Computed values

Q: What does transition-state theory on rev-vdW-DF2//r2SCAN+rVV10 give for MoCl5 adsorbed on a full inhibitor layer of acetic acid (bound by AcOH + OH* → C2H3O2* + H2O; 4.1 per nm²), less one molecule per cell, on amorphous TiO2 with 4.1 OH per 100 Å² of surface (1.46 nm² periodic slab model) (remark: not checked against measurements; one patch of a glass that a learned potential made; with estimated vibrations)?
A: The kB T² d ln k_des/dT for molecular desorption at 400 °C is 0.94 eV, the log10 of the rate constant for non-dissociative desorption in s⁻¹ at 250 °C is 9.5, the log10 of the rate constant for non-dissociative desorption in s⁻¹ at 400 °C is 11.5 and the log10 of the rate constant for non-dissociative desorption in s⁻¹ at 550 °C is 12.8.

Q: What does transition-state theory on RPBE with PBEsol's prefactor give for an isolated Rh adatom at an Ag-alloyed A-type step edge on Rh(111) (Ag in alternate edge sites) (remark: the same calculation in r2SCAN+rVV10 missed its lab check on barriers; the adatom is metastable, as it's lower once it enters or rearranges the surface; the added element's arrangement is assumed)?
A: The rate constant k(25 °C) per path for hops along the step's lower edge is 11 s⁻¹, the rate constant k(100 °C) per path for hops along the step's lower edge is 2300 s⁻¹, the rate constant k(250 °C) per path for hops along the step's lower edge is 1e+06 s⁻¹ and the rate constant k(400 °C) per path for hops along the step's lower edge is 2.9e+07 s⁻¹.

Task: estimate the r2SCAN on r2SCAN+rVV10 geometries result for an Al atom (in AlCl; bonded to Cl, and to 3 O of the surface) of the adsorbed product of the step O-H* + O-AlMeCl* → (O)2AlCl* + CH4 (earlier: AlMe2Cl monomer binds at O-H and loses Me as CH4) on hydroxylated α-Al2O3(0001) (15.3 bridging OH/nm²) (adsorbed at a surface density of 0.73 × 10¹⁴ per cm²) (remark: the product may have lower forms).
Answer: Bader charge on Al in the ground state 2.46 e, net Bader charge of the core-ionized aluminum atom, core-hole charge included 2.88 e and number of electrons gained by the adsorbate on core-hole formation from Bader analysis, which overestimates the charge transfer 0.39

Task: estimate the r²SCAN result for interstitial H in a stack of orthorhombic Hf0.5Zr0.5O2 between W(001) electrodes with 6.0 more O per nm² (in the terminating plane of the electrode at interface 1, density 7.5×10¹³ cm⁻²) (remark: one site in one model; only its sign was checked against measurements).
Answer: electron injection barrier shift (positive = EWF increase) 0.00 eV

Task: estimate the scalar-relativistic PBE0 result for a neutral O atom interacting with a neutral Pd atom in vacuum (lowest state found, referenced to the free atoms) (remark: not checked against measurements).
Answer: pair potential V(r) at r = 1.1 Å 24.36 eV, pair potential V(r) at r = 1.2 Å 12.97 eV, pair potential V(r) at r = 1.3 Å 6.050 eV, pair potential V(r) at r = 1.4 Å 1.946 eV, pair potential V(r) at r = 1.5 Å -0.398 eV and pair potential V(r) at r = 1.6 Å -1.648 eV

Q: What does CCSD(T)//ωB97X-D3(BJ) give for the gas-phase dissociation AlMe2Br → AlMe2 + Br (remark: not checked against measurements)?
A: The BDE(0 K) is 4.57 eV.

Task: estimate the ωB97M-V//ωB97X-D3(BJ) result for the gas-phase protolysis Ir(acac)(CO)2 + HCOOH → Ir(HCOO)(CO)2 + Hacac (Hacac: acetylacetone (enol), acac: acetylacetonate).
Answer: Eckart tunnelling correction κ for the highest-energy TS at 100 °C 1, Eckart tunnelling correction κ for the highest-energy TS at 200 °C 1, Eckart tunnelling correction κ for the highest-energy TS at 300 °C 1 and Eckart tunnelling correction κ for the highest-energy TS at 400 °C 1

Q: What does r²SCAN give for an O atom (neighbours Ga at 1.83 Å (which has 4 O), Zn at 2.02 Å (4 O), In at 2.22 Å (5 O), In at 2.41 Å (6 O); 3.08 Å from the defect) at an O vacancy (charge +2; the missing O was bonded to 2 In, 1 Ga and 1 Zn; nearest metals Zn at 2.1 Å, In at 2.5 Å, In at 2.5 Å, Ga at 2.7 Å and In at 3.5 Å) in amorphous In-Ga-Zn-O (In:Ga:Zn = 3:1:1) (remark: such values missed their lab check; a learned potential made the glass; includes a lasting rearrangement of the glass)?
A: The ¹⁷O quadrupolar coupling constant C_Q is -3.76 MHz and the ηQ is 0.59.

Task: estimate the ωB97M-V//ωB97X-D3(BJ) result for the gas-phase ion-pair formation e⁻ + GeCl3(NHMe) → GeCl3⁻ + NHMe⁺ (rearranged) + e⁻ (remark: not checked against measurements).
Answer: thermochemical threshold at 0 K 5.36 eV

Q: What does r²SCAN give for a Zn atom (bonded to 3 O; to 4 O without the defect; 1.91 Å from the defect) at an O vacancy (charge 0; the missing O was bonded to 4 Zn; nearest metals Zn at 1.5 Å, Zn at 1.8 Å, Zn at 1.9 Å, Zn at 2.8 Å and Zn at 3.3 Å) in amorphous In-Ga-Zn-O (In:Ga:Zn = 1:1:4) (remark: such values missed their lab check; a learned potential made the glass)?
A: The ⁶⁷Zn C_Q is 16.8 MHz and the ηQ is 0.81.

Q: What does rev-vdW-DF2 give for CCCC* dissociation to 2 C2* on the Si termination of NiSi2(111) (remark: this method missed its lab check; the surface itself rearranges)?
A: The activation energy (Ea) relative to the adsorbed reactant state is 0.78 eV.

Task: estimate the r2SCAN-D4//ωB97X-D3(BJ) result for the gas-phase ion-pair formation e⁻ + Hguan → (CH3)2CHNHC(N(CH3)2)NC(CH3)2⁺ + H⁻ + e⁻ (parent molecule: N,N'-diisopropyl-N'',N''-dimethylguanidine) (remark: not checked against measurements).
Answer: thermochemical threshold at 0 K 7.18 eV

Q: What does r2SCAN+rVV10 give for P42/nmc-phase Hf0.5Zr0.5O2 whose cation sites are 3.12% Be and whose O sites are 1.56% vacant, the vacancies compensating the dopant (εxx = εyy = +2% referred to the polar phase's (111) plane, this phase's own lowest-energy orientation, one SQS realization, Zr16Hf15BeO63) (remark: not checked against measurements; the tetragonal cell is distorted, and is tetragonal only on average)?
A: The shortest edge length of the pseudo-cubic unit cell is 5.076 angstrom, the median of the three pseudocubic lattice parameters is 5.128 angstrom and the longest pseudocubic lattice parameter is 5.196 angstrom.

Q: What does optB88-vdW//rev-vdW-DF2 give for the elementary step CH2CH(CH2)O* + * → CH2CHCH2* + O* on Mo(321) (remark: the same calculation in rev-vdW-DF2 missed its lab check)?
A: The activation energy (Ea) relative to the adsorbed reactant state is 0.18 eV.

Task: estimate the ωB97M-V//ωB97X-D3(BJ) result for the gas-phase dissociation In(CH2Ph)Cl2 → In(CH2Ph)Cl + Cl (remark: not checked against measurements).
Answer: BDE(0 K) 3.82 eV

Task: estimate the HSE06 result for monoclinic P21/c ZrO2 co-doped with Al (12.5%) and Mo (6.25%) on the cation sublattice (zero pressure, one Zr26Al4Mo2O64 SQS) (remark: the monoclinic phase is strongly distorted).
Answer: orientationally averaged static dielectric constant, clamped cell 22.7, minimum principal value of the static relative permittivity tensor at fixed strain 16.8, intermediate principal value of the clamped static dielectric tensor 23.2 and greatest principal value of the static relative permittivity tensor at zero strain change 28.0

Q: What does r2SCAN + Kubo-Greenwood on PBEsol geometries give for amorphous solid Al3Hf (simulated melt quench, clamped nuclei) (remark: this method missed its lab check on glasses; a learned potential made the glass)?
A: The residual resistivity ρ0 is 138 μΩ-cm.

Q: What does r2SCAN+rVV10//rev-vdW-DF2 give for the reaction SiClN(CH3)2* → SiN(CH3)2* + Cl* on Ni/Si-terminated NiSi(111) (remark: not checked against measurements; the surface itself rearranges)?
A: The ΔE of reaction with adsorbates at infinite separation is -0.46 eV.

Q: What does one-shot HSE06 on r2SCAN+rVV10 orbitals and geometries give for a free-standing (110) slab of polar orthorhombic (Pca21) Hf0.5Zr0.5O2 with 6 cation layers (polar axis along c, alternating Hf and Zr planes, clean surfaces) (remark: not checked against measurements; the k-mesh can miss a band edge)?
A: The ionisation potential averaged over the two faces is 6.62 eV, the mean electron affinity of the two faces is 1.38 eV and the calculated band gap Eg (counting any surface states) is 5.24 eV.

Task: estimate the transition-state theory on r2SCAN+rVV10 result for the reaction Si-N + HF → Si-F + H-N of one molecule with one Si-N bond in a-SiN:H with 20 at.% H (Si44N62H26 model) (one representative bond, d(Si–N) = 1.8 Å, forming ∠Si–N–Si = 113° and 140°, attacked Si bound to 4 N, leaving N to 3 Si) (remark: not checked against measurements; the glass is a bond-switching model; may be several orders of magnitude too high; the attacked bond doesn't fully break; a higher saddle may lie on the way; no tunnelling or back reaction).
Answer: log10 of the rate constant in s⁻¹ from the pre-reaction complex at 25 °C -8.0 and log₁₀ k_eff (effective rate per bond in s⁻¹, equilibrium with 1 bar gas, 25 °C) -11.3

Q: What does harmonic transition-state theory on r2SCAN+rVV10//rev-vdW-DF2 give for Co(CH2CHCH2)* → Co(CH2CHCH)* + H* on Al/Co-terminated CoAl(110) (remark: the same calculation in rev-vdW-DF2 missed its lab check on barriers; the energy of spin polarization is rev-vdW-DF2's; the program warned about an electronic state; may be too high, as its change with spin is borrowed; the slab's lower magnetic state isn't used)?
A: The log10 k_fwd (s⁻¹) at 200 °C is 9.8, the log10 k_fwd (s⁻¹) at 300 °C is 10.3 and the log10 k_fwd (s⁻¹) at 400 °C is 10.6.

Task: estimate the r2SCAN+rVV10 result for the reaction Zn* + In(CH3)3(g) → [1 In in Zn's place, with 1 CH3 adsorbed]* + Zn(CH3)2(g) at a top Zn atom (originally bonded to 3 O) on bare (10-10) surface of wurtzite ZnO (in-plane supercell area: 1.34 nm2) (remark: not checked against measurements).
Answer: reaction energy ΔE of the surface conversion -0.99 eV

Task: estimate the ωB97X-D3(BJ) result for gaseous C(OH)2⁺ (doublet, cation of: dihydroxocarbon).
Answer: distance between the central C atom and a coordinating O atom 1.249 angstrom and O–C–O interatomic angle 123 deg

Task: estimate the HSE06-D3(BJ)//r2SCAN+rVV10 result for the reaction SiHCl3 → SiHCl2* + Cl* on bare (100)-oriented Si0.5Ge0.5 surface reconstructed into a p(2×2) pattern of tilted dimers (1.22 nm² periodic slab model) (remark: not checked against measurements; one random arrangement of the alloy).
Answer: ΔEr for forming the adsorbed products from the non-interacting reactants -2.32 eV